Calculated properties

Compound & Case & Functional & Remark & Relaxed argon depth below the host's highest atom, negative above it, for the atom that stays [Å] & Distance from the Ar that stays to the nearest O atom (after relaxing) [Å] & Number of lost slab bonds between the atoms that remain, after relaxing & Number of new bonds in the slab between the atoms that remain, after relaxing \\
\hline
rearranged form of amorphous SiO2 with F & one impact of a neutral 50 eV Ar atom, incident along the normal, on a line that passes 0.81 Å from F at the top and 1.47 Å from Si 1.3 Å below the top, slab at 0 K & r²SCAN molecular dynamics & not checked against measurements; a longer run might end differently; one trajectory, not a mean; a learned potential made the glass & 0.2 & 3.33 & 2 & 1 \\